Within DFT (r2SCAN), RhAu2Sn4 in C2/m is found to have a NN Rh–Sn separation of 2.67 Å and a NN Au–Sn separation of 2.76 Å. Within DFT (r2SCAN), UP2O8Cl in C2/m is found to have a NN P–O separation of 1.52 Å, a NN O–Cl separation of 1.94 Å and a NN U–O separation of 2.14 Å. Within DFT (r2SCAN), IrGa in C2/m is found to have a NN Ir–Ga separation of 2.55 Å. Mg4Ga3 in P-3 was studied in DFT (r2SCAN), where its nearest-neighbour spacing d(Ga–Ga) equals 2.56 Å and its NN Mg–Ga separation equals 2.78 Å. Within DFT (r2SCAN), La3Cu4In7 in C2/m is found to have a NN Cu–In separation of 2.64 Å and a NN La–Cu separation of 3.21 Å. Ag5SbS4 in Immm was studied in DFT (r2SCAN), where its NN Ag–S separation equals 2.52 Å and its NN Sb–S separation equals 2.74 Å. Within DFT (r2SCAN), Pm3Sm5N8 in R-3m is found to have a NN Sm–N separation of 2.53 Å and a NN Pm–N separation of 2.54 Å. Within DFT (r2SCAN), BaMg2In in Cmcm is found to have a NN Mg–In separation of 2.95 Å and a NN Ba–Mg separation of 3.64 Å. Na3ReBr2Cl6 in C2/m was studied in r2SCAN+rVV10, where its NN Re–Cl separation equals 2.32 Å and its NN Na–Br separation equals 2.74 Å. Within DFT (r2SCAN), K4La3InO8 in R-3m is found to have a NN In–O separation of 2.31 Å, a NN La–O separation of 2.41 Å and a NN K–O separation of 2.79 Å. Ir2Al5 in P63/mmc was studied in DFT (r2SCAN), where its NN Ir–Al separation equals 2.47 Å and its nearest-neighbour spacing d(Al–Al) equals 2.66 Å. YAuS2 in C2/c was studied in r2SCAN+rVV10, where its NN Au–S separation equals 2.29 Å and its NN Y–S separation equals 2.72 Å. CaGa2O(BO3)2 in R32 was studied in DFT (r2SCAN), where its NN B–O separation equals 1.37 Å, its NN Ga–O separation equals 1.74 Å and its NN Ca–O separation equals 2.37 Å. C8H8I2 in P21/c was studied in r2SCAN+rVV10, where its NN C–H separation equals 1.08 Å, its nearest-neighbour spacing d(C–C) equals 1.39 Å and its NN C–I separation equals 2.21 Å. Within DFT (r2SCAN), LuGaF6 in Fm-3m is found to have a NN Ga–F separation of 1.89 Å and a NN Lu–F separation of 2.13 Å. Mo3CoPtN in P213 was studied in DFT (r2SCAN), where its NN Mo–N separation equals 2.10 Å and its NN Co–Pt separation equals 2.52 Å. MnSbSe2 in P21/m was studied in r2SCAN+rVV10, where its NN Mn–Se separation equals 2.47 Å and its NN Sb–Se separation equals 2.65 Å. NaPb2AlF8 in P-1 was studied in DFT (r2SCAN), where its NN Al–F separation equals 1.79 Å, its NN Na–F separation equals 2.19 Å and its NN Pb–F separation equals 2.35 Å. Sr6PN2 in R-3 was studied in r2SCAN+rVV10, where its NN Sr–N separation equals 2.58 Å and its NN Sr–P separation equals 3.00 Å. Within DFT (r2SCAN), Cs4NaHf3H2F19 in P21/m is found to have a NN H–F separation of 0.98 Å, a NN Hf–F separation of 1.99 Å, a NN Na–F separation of 2.17 Å and a NN Cs–F separation of 2.89 Å. Within DFT (r2SCAN), Fe2Rh3Ir3 in Pmmm is found to have a NN Fe–Ir separation of 2.67 Å, a nearest-neighbour spacing d(Rh–Rh) of 2.67 Å and a nearest-neighbour spacing d(Ir–Ir) of 2.68 Å. NdZn11 in I41/amd was studied in DFT (r2SCAN), where its nearest-neighbour spacing d(Zn–Zn) equals 2.56 Å and its NN Nd–Zn separation equals 3.24 Å. Within DFT (r2SCAN), LaScAu2Ga2 in P-3m1 is found to have a NN Au–Ga separation of 2.58 Å, a NN Sc–Au separation of 2.97 Å and a NN La–Ga separation of 3.37 Å. Within DFT (r2SCAN), MgRhBi in F-43m is found to have a NN Mg–Rh separation of 2.75 Å and a NN Rh–Bi separation of 2.75 Å.